First-principles data

Crystal  Symmetry  System  Theory  Remark  Result  measured
CaZn2Al2  P4/nmm  -  DFT-PBEsol  -  lowest optical phonon at the zone centre (negative if imaginary) 70.60 cm⁻¹  -
ordered KAuSe0.25S1.75  Imm2  -  SCAN  -  computed band gap 1.40 eV  -
beta-Ge2Mo  -  Zn_{Ge} center, 1 out of 18  DFT-r2SCAN  -  substitution energy 0.36 eV  -
Hf3N2  R-3c  -  DFT (LDA)  doubtful: it includes the strain energy of another functional's geometry  formation energy -1.96 eV per atom  -
Au4NiY5  P4/mmm  (110)-oriented surface, film 5.0 angstroms in thickness  HISS  -  density of states within about 0.2 eV of the Fermi level 0.762 states/eV per atom  -
TaMo6  R-3m  (10-11) surface, 7.6 Å film  BEEF-vdW  -  density of states within about 0.2 eV of the Fermi level 0.948 states/eV per atom  -
Pt3Se5Te  -  two-dimensional structure  DFT-HSE06  doubtful  electron affinity 4.32 eV  -
Au3InSn  Pmmn  (100)-oriented surface, film 11.1 angstroms in thickness  PBEsol+D3(BJ)  doubtful: it includes the strain energy of another functional's geometry  surface energy 1.33 J/m²  -
ordered Hg0.5Zn0.5Se0.5Te0.5  P-4m2  Cd_{Zn} center (next to 4 Te), 1 out of 8  DFT-r2SCAN  -  substitution energy 0.11 eV  -
ordered ZnS0.5Se0.5  Pmc2_1  -  r2SCAN0  -  computed widest gap near the Fermi level 3.678 eV; computed gap between filled and empty levels 3.678 eV  -
F2O6P2Sn  P-3  Si_{P} center, 1 out of 6  mBJ  -  net spin moment of the cell 1 μB; largest spin moment on one atom 0.340 μB  -
As2S3  C2/m  -  DFT (LDA)  doubtful: it includes the strain energy of another functional's geometry  formation energy -0.20 eV per atom  As2S3 (amorphous): formation enthalpy -66.9 kJ/mol (298.15 K)
Hf2S4Te2Zr  P3m1  neutral Hf_{Zr} center, 36-atom supercell, referenced to the pure elements  optB88-vdW  doubtful: it includes the strain energy of another functional's geometry  formation energy -0.01 eV  -
Heusler Co2GeMn  -  Sb_{Mn} center, 1 out of 8  PET-OMat-S (machine-learned potential)  -  substitution energy 2.02 eV  -
AlHf2Si2  Immm  -  TM  -  density of states within about 0.4 eV of the Fermi level 0.424 states/eV per atom  -
RhV  P4/mmm  (101)-oriented surface, film 10.8 angstroms in thickness  WC  doubtful: it includes the strain energy of another functional's geometry  surface energy 2.45 J/m²  -